{"formula": "clean CoSi2(111) surface with Si–Co–Si trilayer termination", "case": "Cl atom (bonded to Mo) of intact adsorbed MoO2Cl2, adsorbed at a surface density of 0.91 × 10¹⁴ per cm²", "xc": "r2SCAN on r2SCAN+rVV10 geometries", "remark": "partly dissociated, with a bond stretched by over 18%", "Bader charge of Cl (ground state) [e]": -0.53, "Bader charge of Cl (with the core hole, counting its charge) [e]": 0.04, "adsorbate's gain of Bader electrons with the core hole (which overstates the charge transfer)": 0.74}
{"formula": "otherwise H-covered 4H-SiC(000-1) with bilayer steps", "case": "band of the C-H stretch of CH bonded to three Si (one mode per cell) at the reacting site after the step SiH4(g) → SiH3* + H* (at an atom of a step's edge and the lower terrace's nearest (bare Si and bare C); with very narrow terraces), simulation cell of 2.6 nm²", "xc": "r2SCAN+rVV10", "remark": "not checked against measurements; the product may have lower forms", "infrared intensity (per cell, field normal to the surface) [km/mol]": 0.0}